Simulation summary

[r2SCAN] hexagonal HfZr2N2Te (P63/mmc): bulk modulus B_0 = 185 GPa